formula, case, method, remark, result
bare m-HfO2(-111) surface, "N atom (bonded to 2 C and Zr) of intact adsorbed ZrCp(NMe2)3, coverage 0.76 per nm²", PBEsol ΔSCF on r2SCAN+rVV10 geometries, "its lab check passed, but had no case like this", "N 1s core-level binding energy (CLBE, from the surface's pre-adsorption vacuum level, aligned to one measured peak) 402.70 eV"
encounter complex of RhCl3 and SiHCl3 en route to the oxidative-addition product RhH(SiCl3)Cl3 in the gas phase, singlet, PW6B95-D3(BJ)//ωB97X-D3(BJ), not checked against measurements; a ground state's spin is unsure, "H_rel (298 K, separated reactants as zero) -58.7 kJ/mol"
bare AlN(10-10), "surface Al atom (bonded to 3 N, and to N of the adsorbate; 0.1 Å above the adsorbate-free surface's top heavy atom; one of 3 alike) beside reacted ZrCp(NMe2)3 (split into C9H17N2Zr (on Al and N) and C2H6N (on Al)), coverage 0.59 per nm²", r2SCAN+rVV10, other products may be lower, shortest Al-N bond distance 1.79 Å; maximum bond distance r_max(Al–N) 1.92 Å; Al–N bond length to the adsorbate 1.99 Å
the aqueous cleavage of the Si-O bond of Si(OH)2F-OSiH3 (a cluster model of SiO2) by water, "2 further explicit waters, in pure water, associative path", DLPNO-CCSD(T)/CBS//B3LYP-D4 plus ωB97M-V/SMD solvation, this method missed its lab check, "free energy of the pre-reaction complex with respect to the isolated reactants at 25 °C 12.9 kJ/mol; Gibbs free energy change at 25 °C from the separated reactants to transition state 1 (Si-O bond-forming step) 46.6 kJ/mol; Gibbs free energy at 25 °C of adduct intermediate Int1 referenced to the infinitely separated reactants 44.3 kJ/mol; G_rel of intermediate 2 (adduct, 25 °C, reference: reactants at infinite separation) 74.6 kJ/mol; relative Gibbs energy of intermediate 3 (adduct, 25 °C, separated reactants = 0) 59.3 kJ/mol; free energy of the Si–O bond-breaking transition state TS4 relative to the isolated reactants at 25 °C 60.2 kJ/mol"